Simulation summary

Q: What does PBEsol ΔSCF on r²SCAN+rVV10 geometries give for a surface Zn atom (bonded to O and 2 F, and to 2 F of the adsorbate; 2.7 Å below the adsorbate-free surface's top heavy atom) beside reacted WF6 (split into F5W (on O and Zn) and F (on Zn)) on fluorinated wurtzite ZnO(10-10) with 11.9 F per nm² (adsorbed at a surface density of 0.75 × 10¹⁴ per cm²) (remark: its lab check passed, but had no case like this; the surface is metastable, as it has a lower form; other products may be lower)?
A: The Zn 2p3/2 relative binding energy (substrate line set to zero) is 0.99 eV.